Computed values

Ni5SiTe2 (space group I4/mmm) was studied in r2SCAN+rVV10, where its mean Ni Bader volume equals 11.1 Å3, its mean Si Bader volume equals 10.9 Å3 and its mean Te Bader volume equals 29.0 Å3.
SrAgZn2In (space group Imm2) was studied in r2SCAN, where its unscreened intraband plasma energy equals 5.98 eV, its smallest principal value of unscreened ħω_p equals 5.44 eV, its lowest bulk plasmon energy equals 10.35 eV, its plasmonic quality factor −ε_1/ε_2 at 633 nm equals 1.0, its solar absorptance at zero transmittance equals 28 % and its fraction of daylight transmitted by a 10-nm-thick film equals 34 %.
Within r2SCAN+rVV10, K2Pa2Te5 (space group Cmce) is found to have a m_e* along b of 0.83 mₑ, an effective mass of electrons along the crystallographic c axis of 1.6 mₑ and a conduction-band effective mass along a of 23 mₑ.
In2VBr5 (space group Fmm2) was studied in r2SCAN+U+rVV10, where its In 5s electron count per atom (filled states) equals 1.9, its occupied In 5s band center relative to the valence band maximum equals -2.37 eV, its In 5p electron count per atom (filled states) equals 0.8, its V 3d electron count per atom (filled states) equals 3.5, its occupied V 3d band center relative to the valence band maximum equals -1.95 eV and its Br 4p electron count per atom (filled states) equals 5.4.
Mg3TaPd12 (space group P4/mmm) was studied in r2SCAN, where its Pd–Pd nearest-neighbor distance equals 2.74 Å, its Ta–Pd nearest-neighbor distance equals 2.74 Å and its Mg–Pd nearest-neighbor distance equals 2.76 Å.
Within r2SCAN, Sc2Pt4Al3 (space group Cmce) is found to have a bulk resistivity times mean free path along the axis where the product is largest of 27.4 ×10⁻¹⁶ Ω m².
Ca2ScPd4Ga3 (space group P-4m2) was studied in r2SCAN, where its absolute value of the nuclear quadrupole coupling constant of scandium equals 10.9 MHz and its highest ν_NQR(Sc) equals 2.33 MHz.
BaNiRhSn2 (space group I-4m2) was studied in r2SCAN, where its orbital-resolved DOS at E_F for Ba 5d (eV⁻¹ per Ba atom) equals 0.41, its orbital-resolved DOS at E_F for Ni 3d (eV⁻¹ per Ni atom) equals 0.74, its orbital-resolved DOS at E_F for Rh 4d (eV⁻¹ per Rh atom) equals 0.87, its orbital-resolved DOS at E_F for Sn 5s (eV⁻¹ per Sn atom) equals 0.055 and its orbital-resolved DOS at E_F for Sn 5p (eV⁻¹ per Sn atom) equals 0.56.